Simulation summary

Q: What does PBEsol on HSE06 geometries give for a silicon-on-carbon antisite defect next to vanadium incorporated on the silicon sublattice in 4H-SiC (4H polytype, charge 0, spin 1/2, on the quasi-cubic site of C and the quasi-cubic site of Si, about C1 symmetry, nucleus: C with 3 Si at 1.85 to 1.86 Å and 1 V at 1.99 Å, 1.99 Å from the atom with the most spin)?
A: The isotropic ¹³C hyperfine coupling a is -9.25 MHz, the axial ¹³C hyperfine coupling b (A∥ = a + 2b) is 3.19 MHz and the net spin on the atom (in its Voronoi cell) is 0.028 electrons.

Task: estimate the DD-PBE0 on HSE06 geometries result for a Li_C center in C (space group #227) (charge 0, spin 3/2, about C3v symmetry, nucleus: C with 3 C at 1.49 Å and 1 Li at 1.78 Å, 2.93 Å from the atom with the most spin, mean of 3 alike).
Answer: isotropic ¹³C hyperfine coupling a 32.2 MHz, axial ¹³C hyperfine coupling b (A∥ = a + 2b) 17.7 MHz and net spin on the atom (in its Voronoi cell) 0.430 electrons